DFT results

According to r2SCAN on r2SCAN+rVV10 geometries, the adsorbed product of the step AlMe3 → AlMe2* + Me* on clean W(110) surface (areal coverage of 0.88 per square nanometer) (remark: the product may have lower forms) has a work function of the adsorbate-covered surface of 4.35 eV.

According to r2SCAN, Mo on In's site in bixbyite In2O3 (space group Ia-3) (in its lowest form at each charge) (remark: the supercell may bias an open shell's anisotropy; not checked against measurements) has a lowest principal elastic dipole moment at charge +1 and E$_{F}$ = E$_{v}$ (positive sign: defect expands the lattice) of -4.6 eV, a P$_{2}$ (principal elastic dipole components ordered P$_{1}$ ≤ P$_{2}$ ≤ P$_{3}$, positive = expansive), q = +1, E$_{F}$ = E$_{VBM}$ of -3.9 eV and a most positive principal value of the elastic dipole tensor for charge state +1, Fermi level pinned at the VBM (positive for an expansive defect) of -3.0 eV.

At the r2SCAN+rVV10 level, a free-standing (001) film of 6 cation layers cut from polar orthorhombic (Pca21) ZrO2 (polar axis c, with 1 × (O replaced by 2 Cl) on each face per 27 Å² cell, faces named by its polarization as cut) (remark: not checked against measurements; the film left that phase as it relaxed, and what it became depends on the search; rough, as the bare film leaves this phase) shows a ΔE per O → 2 Cl exchange vs. the bare slab (HCl in, H$_{2}$O out, negative if favorable) of -1.327 eV.

According to r2SCAN-D4//PBE0-D3(BJ), the gas-phase reaction Rh(acnac)3 + NH3 → Rh(NH2)(acnac)2 + Hacnac (acnac: 4-methylamino-3-penten-2-onato) (remark: not checked against measurements) has a ΔH_298K for the reaction of 153.7 kJ mol⁻¹.

According to scalar-relativistic LDA, an isolated neutral Se–Br atom pair (lowest state found, referenced to the free atoms) (remark: not checked against measurements) has an interaction energy at a separation of 0.7 Å of 592.2 eV, an interaction energy at a separation of 0.8 Å of 349.1 eV, an interaction energy at a separation of 0.9 Å of 217.8 eV, an interaction energy at a separation of 1 Å of 140.9 eV, an interaction energy at a separation of 1.1 Å of 92.14 eV and an interaction energy at a separation of 1.2 Å of 59.82 eV.

At the r2SCAN+rVV10 level, the reaction Al* + H(Me2amd)(g) → Al(Me2amd)* + H* (on O) (Me2amd = N,N'-dimethylacetamidinate) at a top Al atom (originally bonded to 3 O) on bare α-Al2O3(0001) (1.37 nm² cell) (remark: not checked against measurements; a state may be metastable) shows a ΔE$_{uptake}$ of the ligand of -2.51 eV.

At the rev-vdW-DF2 with HSE06 band edges level, Sb on B's site in Al7BN8 (space group Cm) (an ordered alloy, with the pure elements as reservoirs) (remark: not converged with the cell's size; not checked against measurements) shows a formation energy (E$_{F}$ = E$_{g}$/2) of 3.79 eV and a stable charge state q at midgap E$_{F}$ of 0.00 e.

At the HSE06 level, the H$_{2}$ interstitial in amorphous Ga-Zn oxide with a cation ratio of Ga:Zn = 1:2 (mean over sites next to voids) (remark: a learned potential made the glass; not checked against measurements) shows a lowest activation energy E$_{a}$ for single-step conversion of H$_{2}$ to an M–H/OH pair at net charge 0 of 0.46 eV and a lowest single-hop diffusion barrier for H$_{2}$ (q = 0) of 0.87 eV.